DFT results

the gas-phase dissociative ionization e⁻ + n-C3F7OCF=CF2 → CF3CF2CFOCFCF2⁺ + F + 2 e⁻ (parent molecule: perfluoro(propyl vinyl ether)) was studied in ωB97M-V//ωB97X-D3(BJ), where its thermochemical threshold at 0 K equals 13.23 eV.
Within B2GP-PLYP-D3(BJ)//ωB97X-D3(BJ), the gas-phase dissociative ionization e⁻ + AlMe2(NHMe) → AlMe2⁺ + NHMe + 2 e⁻ (remark: not checked against measurements) is found to have a thermochemical threshold at 0 K of 10.43 eV.
Within B2GP-PLYP-D3(BJ)//ωB97X-D3(BJ), the gas-phase dissociative ionization e⁻ + SnF4(py) → SnF3(py) + F⁺ + 2 e⁻ (py: pyridine) (remark: not checked against measurements) is found to have a thermochemical threshold at 0 K of 22.15 eV.
the gas-phase dissociative ionization e⁻ + TaCl2(NMe2) → TaCl2 + NMe2⁺ + 2 e⁻ was studied in B2GP-PLYP-D3(BJ)//ωB97X-D3(BJ) (remark: not checked against measurements; a ground state's spin is unsure; the ion is taken intact, though it has a lower isomer), where its thermochemical threshold at 0 K equals 12.98 eV.
the gas-phase dissociative ionization e⁻ + isoprene → CH2CHC(CH2)2⁺ (rearranged) + H + 2 e⁻ (parent molecule: 2-methyl-1,3-butadiene) was studied in ωB97M-V//ωB97X-D3(BJ), where its thermochemical threshold at 0 K equals 11.63 eV.
Within r2SCAN-D4//ωB97X-D3(BJ), the gas-phase dissociative ionization e⁻ + Al(SiH3)Cl → AlCl⁺ + SiH3 + 2 e⁻ (remark: not checked against measurements) is found to have a thermochemical threshold at 0 K of 10.17 eV.
Within B2GP-PLYP-D3(BJ)//ωB97X-D3(BJ), the gas-phase dissociative electron attachment e⁻ + Ga(O)Me → GaO⁻ + CH3 (remark: not checked against measurements) is found to have a thermochemical threshold at 0 K of 0.36 eV.
Within CCSD(T)//ωB97X-D3(BJ), the gas-phase dissociative electron attachment e⁻ + Al(acac) → Al + acac⁻ (acac: acetylacetonato) (remark: not checked against measurements) is found to have a thermochemical threshold at 0 K of 2.41 eV.
the gas-phase dissociative ionization e⁻ + Ti(NEtMe)2 → Ti(NEtMe)⁺ (rearranged) + NEtMe + 2 e⁻ was studied in ωB97M-V//ωB97X-D3(BJ) (remark: not checked against measurements), where its thermochemical threshold at 0 K equals 9.04 eV.
the gas-phase dissociative ionization e⁻ + SiF(NMe2) → Si(NMe2)⁺ + F + 2 e⁻ was studied in ωB97M-V//ωB97X-D3(BJ) (remark: not checked against measurements), where its thermochemical threshold at 0 K equals 12.64 eV.
the gas-phase dissociative ionization e⁻ + Rh(Me-amd)(C2H4) → Rh(C2H4) + Me-amd⁺ (rearranged) + 2 e⁻ (Me-amd: N,N'-dimethylacetamidinato) was studied in ωB97M-V//ωB97X-D3(BJ) (remark: not checked against measurements), where its thermochemical threshold at 0 K equals 11.23 eV.
Within ωB97M-V//ωB97X-D3(BJ), the gas-phase EI fragmentation pathway W(CO)2(PH3) + e⁻ → [W(CO)(PH3)]⁺ + CO + 2e⁻ (remark: not checked against measurements; unsure, as CCSD(T) disagrees) is found to have a thermochemical threshold at 0 K of 8.60 eV.
Within PBE0-D3(BJ)//ωB97X-D3(BJ), Br-atom loss on electron ionization of gaseous SiOClBr (products: SiOCl⁺ + Br + 2 e⁻) (remark: not checked against measurements) is found to have a thermochemical threshold at 0 K of 13.00 eV.
Within PBE0-D3(BJ)//ωB97X-D3(BJ), the gas-phase ion-pair formation e⁻ + Al(NEtMe)2 → Al(NEtMe)⁺ + NEtMe⁻ + e⁻ (remark: not checked against measurements) is found to have a thermochemical threshold at 0 K of 9.06 eV.
Within r2SCAN-D4//ωB97X-D3(BJ), the gas-phase ion-pair formation e⁻ + GaMe2(OAc) → GaMe2⁺ + OAc⁻ + e⁻ (remark: not checked against measurements) is found to have a thermochemical threshold at 0 K of 7.81 eV.
the gas-phase dissociative ionization e⁻ + CH2FCH=CH2 → CH2FCCH2 + H⁺ + 2 e⁻ (parent molecule: 3-fluoropropene) was studied in ωB97M-V//ωB97X-D3(BJ), where its thermochemical threshold at 0 K equals 18.10 eV.